[rev-vdW-DF2] SiI4 adsorbed on Co/Si-terminated CoSi2(110): nearest surface Si distance from adsorbate I = 3.10 angstrom, nearest surface Co distance from adsorbate I = 2.65 angstrom, longest intra-adsorbate I-Si bond length = 2.57 angstrom